First-principles data

crystal; space group; system; method; remark; magnetic moment [Bohr magnetons per atom]
BaCaMnO4; I4mm; on the lattice of BaSrMnO4; r²SCAN; -; 0.00
manganese distannide (MnSn2); I4/mcm, tetragonal; +1.6% uniaxial strain along [001]; PBEsol; -; 0.69
Ag2MnSSe3Si; Cm, monoclinic; -; HSE06; -; 0.62
Cr6HfN8Zr; Fmmm, orthorhombic; -; OFR2; not the ground state; 1.06